With HSE06, we obtain for InAl₅P₄Sb₂ [P3m1, no. 156] a density of states within about 0.4 eV of the Fermi energy of 0.056 states/eV per atom. Calculations on the (110) facet of CoV [Pm3̄m, no. 221] (slab thickness = 8.1 Å) with r2SCAN (remark: doubtful) yield a density of states within about 0.2 eV of the Fermi energy of 0.858 states/eV per atom, a degree of spin polarisation around EF of -10.74 % and a highest spin magnetic moment among all atomic sites of 1.749 Bohr magnetons. Calculations on CaMgNi₂In₄ [Amm2, no. 38] with PBEsol yield a formation energy of -0.29 eV/atom. With MACE-MPA-0 (machine-learned potential), we obtain for a neutral aluminum vacancy defect (site 1 of 4) in In₂Al₄AsSb₅ [P1, no. 1] (24-atom supercell, elemental reference states) a formation energy E_f of 1.74 eV. Calculations on neutral vanadium on the titanium site in Ti₂VC [P6₃/mmc, no. 194] (32-site supercell) with HSE03 (remark: doubtful: the cells may differ in a second way, such as a distortion that only some of them made, so their differences needn't come from the stated change) yield a density of states within about 0.4 eV of the Fermi energy of 0.686 states/eV per atom. Calculations on Ga substituting for Sn in Ba2ZrSnO6 [Fm-3m] (1 in 4) with SOGGA yield a ΔE_sub of 1.82 eV. With PBEsol+U, we obtain for gadolinium-site hafnium in cubic Laves phase GdIr₂ (1-in-8 replacement) a density of states within about 0.4 eV of the Fermi energy of 0.740 states/eV per atom, a degree of spin polarisation around EF of 5.53 %, a total magnetic moment per cell of 49.51 Bohr magnetons and a highest spin magnetic moment among all atomic sites of 6.924 Bohr magnetons. With PBEsol, we obtain for NaCl-type cerium nitride (remark: doubtful) a density of states within about 0.4 eV of the Fermi energy of 1.617 states/eV per atom.